Simulation summary

OH- and NH-terminated β-Si3N4(0001) (6.0 OH/nm², 6.0 NH/nm²), reaction O-[C3H9Si]* + HfCl4 → O-HfCl3* + [C3H9Si]Cl at a full inhibitor layer of (dimethylamino)trimethylsilane (bound by SiMe3(NMe2) + H* → SiC3H9* + C2H7N; 2.0 per nm²), less one molecule per cell,, cell footprint 1.50 nm²
functional: r2SCAN+rVV10
remark: the slab has a lower form
dTS(Si–Cl), reacting atoms: 2.50 angstrom
dTS(Hf–O), reacting atoms: 2.18 angstrom
dTS(Si–O), reacting atoms: 2.26 angstrom
dTS(Hf–Cl), reacting atoms: 2.60 angstrom

dried a-SiO2 with strained, exposed Si sites and 1.4 free OH/nm², inhibitor layer of butanethiol (bound by BuSH → C4H9S* + H*, opening a bond of the surface), cell footprint 1.45 nm²
functional: HSE06-D3(BJ)//r2SCAN+rVV10
remark: r2SCAN+rVV10 missed its lab check on layers' densities and losses; one more molecule would fit; one patch of a glass that a learned potential made; sensitive to the site; the slab has a lower form
areal density at saturation (limit: no sites left, or further molecules bound more than 1.3 eV less strongly than the first): 0.7 molecules per nm²